PET-OMAD-S (machine-learned potential) gives Ag7Cu (Pmmm) a formation energy of 0.0 eV/atom.